Crystal, Space group, Theory, Absorption of a small sphere in water (400 to 700 nm) [μm²/μm³], Absorption of a small sphere in water (700 to 1350 nm) [μm²/μm³]
intermetallic Y₃Pt₂Au, "Cmmm, orthorhombic", r²SCAN, 28, 8.5